Simulation summary

crystal	symmetry	theory	result
melilite-type Na2ZnV2O7	-	r²SCAN	hole eff. mass (ab plane) 6.5 m_e; hole effective mass along c 3.2 m_e
BaCaSnSb2	Cmc21	r2SCAN+rVV10	effective mass of holes in the a direction 0.20 m_e; hole effective mass along c 0.31 m_e; m_h* along b 3.4 m_e
K2ReO4	C2/m	r²SCAN	hole eff. mass (14° from a) 6.6 m_e; m_h* along b 12 m_e; m_h at 14° to the (001) plane normal 14 m_e
CsSr2Cl5	Immm	r2SCAN+rVV10	effective mass of holes in the a direction 5.6 m_e; hole effective mass along c 24 m_e; m_h* along b 38 m_e
C30H20Cd3N14S12	P-1	r2SCAN+rVV10	effective mass of holes in the a direction 3.6 m_e
MnN2S2	P-1	r2SCAN+rVV10	hole effective mass at 6° from the b axis 0.30 m_e; hole eff. mass (6° from a) 0.60 m_e
Pb4SnF10	R-3m	r²SCAN	hole eff. mass (ab plane) 2.4 m_e
CsCuF5	Immm	r²SCAN	effective mass of holes in the a direction 0.20 m_e; hole effective mass along c 11 m_e; m_h* along b 18 m_e
C2H4Cl2	Pnma	r2SCAN+rVV10	effective mass of holes in the a direction 2.6 m_e; m_h* along b 4.1 m_e; hole effective mass along c 11 m_e
Ca2Mg5Si8O22F2	C2/m	r²SCAN	m_h at 27° to the (001) plane normal 1.7 m_e; hole mass 2° off [10−1] 11 m_e
Ba3PbCl8	I4/mmm	r2SCAN+rVV10	hole eff. mass (ab plane) 1.6 m_e; hole effective mass along c 5.2 m_e
BaVO3	Cm	r2SCAN+U	hole eff. mass (3° from a) 1.4 m_e; m_h* along b 3.8 m_e; m_h at 3° to the (001) plane normal 6.7 m_e
CaLa2ZrO6	R3	r²SCAN	hole eff. mass (ab plane) 2.5 m_e; hole effective mass along c 16 m_e
NaLi4I5	I4/mmm	r2SCAN+rVV10	hole eff. mass (ab plane) 1.3 m_e; hole effective mass along c 2.1 m_e
RbCO2N4	C2/c	r²SCAN	m_h* along b 16 m_e; effective mass of holes normal to the (100) plane 16 m_e; hole effective mass along c 48 m_e
C10H14N2O4S	P-1	r2SCAN+rVV10	hole mass 5° off [101] 12 m_e; hole mass 25° off [10−1] 31 m_e; hole effective mass at 16° from the normal to the ac plane 42 m_e